{"compound": "MgAc2O4", "space_group": "I4/mmm", "method": "N12", "remark": "without LO-TO splitting", "highest zone-center phonon [cm⁻¹]": 655}
{"compound": "La2SiO2", "space_group": "#139", "method": "PBEsol", "density of states within about 0.2 eV of the Fermi level [states/eV per atom]": 0.842, "shear modulus (Hill average) [GPa]": 28.04, "Young's modulus (Hill average) [GPa]": 72.55, "elastic constant C11 [GPa]": 112.2, "elastic constant C12 [GPa]": 47.21, "elastic constant C13 [GPa]": 35.66}